{"formula": "aminated m-HfO2(001) (3.8 μ-NH2 nm⁻², 3.8 μ-OH nm⁻²)", "case": "surface Hf atom (bonded to 5 O and N, and to C of the adsorbate; 1.3 Å below the adsorbate-free surface's top heavy atom) beside intact adsorbed CO, surface concentration Γ = 0.95 nm⁻²", "xc": "r2SCAN+rVV10", "remark": "the surface is metastable, as it has a lower form", "smallest bonded Hf–O distance [Å]": 2.00, "max. Hf-O bond distance [Å]": 2.22, "r(Hf-N) [Å]": 2.22, "distance from surface Hf to the bonded C atom of the adsorbate [Å]": 2.50}